First-principles data

* sulvanite-type copper tantalum telluride, gap: HSE06: the Bethe-Salpeter equation (on r²SCAN's bands, from HSE06's gap) first bright exciton energy (based on the HSE06 gap) 2.12 eV
* Ca2H3Br (space group P-3m1), gap: HSE06: the Bethe-Salpeter equation (on r²SCAN's bands, from HSE06's gap) first bright exciton energy (based on the HSE06 gap) 2.60 eV
* monoclinic niobium dioxide bromide (space group P2$_1$/m), gap: HSE06: the Bethe-Salpeter equation (on r²SCAN's bands, from HSE06's gap) first bright exciton energy (based on the HSE06 gap) 2.50 eV
* Li2PbZnO4 (space group I-4), gap: HSE06: the Bethe-Salpeter equation (on r²SCAN's bands, from HSE06's gap) first bright exciton energy (based on the HSE06 gap) 2.17 eV